Calculated properties

an intermediate of the gas-phase ligand exchange SnH2Cl2 + AlH3 → SnH3Cl + AlH2Cl, singlet, with both the old and the new bonds | ωB97X-D3(BJ) | d(Al–Cl) for the bond formed by the reaction: 2.35 Å | Mayer bond order (MBO) of the Al–Cl bond created during the reaction: 0.55
the gas-phase oxidative addition CuCp + HCl → CuHCpCl | transition-state theory with Eckart tunneling on r²SCAN-D4//ωB97X-D3(BJ) (remark: the same calculation in ωB97M-V missed its lab check on rates; needs a change of spin, so may be far slower; may be far slower at low pressure; a path in another spin may be far faster) | log10(k_∞/cm³ molecule⁻¹ s⁻¹) at 100 °C on the triplet surface: -22.2 | log10(k_∞/cm³ molecule⁻¹ s⁻¹) at 200 °C on the triplet surface: -19.9 | log10(k_∞/cm³ molecule⁻¹ s⁻¹) at 300 °C on the triplet surface: -18.4 | log10(k_∞/cm³ molecule⁻¹ s⁻¹) at 400 °C on the triplet surface: -17.3
gas-phase oxidative addition Rh(C2H4)Cp + HF → RhH(C2H4)CpF | transition-state theory with Eckart tunneling on r²SCAN-D4//ωB97X-D3(BJ) (remark: the same calculation in ωB97M-V missed its lab check on rates; may be far slower at low pressure) | log₁₀ of the rate coefficient in cm³ molecule⁻¹ s⁻¹ at 100 °C in the high-pressure limit: -11.9 | log₁₀ of the rate coefficient in cm³ molecule⁻¹ s⁻¹ at 200 °C in the high-pressure limit: -12.1 | log₁₀ of the rate coefficient in cm³ molecule⁻¹ s⁻¹ at 300 °C in the high-pressure limit: -12.2 | log₁₀ of the rate coefficient in cm³ molecule⁻¹ s⁻¹ at 400 °C in the high-pressure limit: -12.3
gold at the sigma-3 (110) CSL twist boundary of body-centred cubic Mo, substituted for the most compressed Mo atom, one solute atom per 0.84 nm² of grain boundary | r²SCAN (remark: this method missed its lab check) | solute binding energy relative to a substitutional site in bulk Mo, negative if bound: 0.05 eV